Simulation summary

We ran HSE on Pb₂SbI (space group R3̄m) and found that its calculated minimum direct band gap is 0.246 eV.
We ran r²SCAN on Li2GeSe3 (space group Imm2) (+2% biaxial strain in the (001) plane, other dimensions held) and found that its calculated electronic band gap is 0.92 eV.
When Ga₂In₂BAs₅ (space group I4̄m2) (+1.5% uniaxial strain along [110]) is calculated with HSE, the calculated minimum direct band gap is 0.533 eV.
We ran HSE on GaAgNi₂ (space group I4/mmm) and found that its ΔH_f is -0.08 eV/atom.
We ran HSEsol on MoV₂TiN₄ (space group P3m1) and found that its electronic DOS in a window of about ±0.2 eV centered on the Fermi energy is 0.345 states/eV per atom.
We ran r²SCAN on AlScN₂ (space group P3m1) (+2% biaxial strain in the (11-20) plane, other dimensions held) and found that its mean nearest-neighbour distance is 1.960 Å, its shortest center-to-vertex distance in the Al coordination polyhedron is 1.895 Å and its distance from aluminum to the furthest atom in its first coordination sphere is 2.022 Å.
We ran HSE on InSi2 (space group R-3m) and found that its lowest zone-center optical phonon frequency (negative if imaginary) is 34.30 cm-1.
We ran EV93 on Au2ZnCl4 (space group I-42m) and found that its electron effective mass is 0.34 m₀.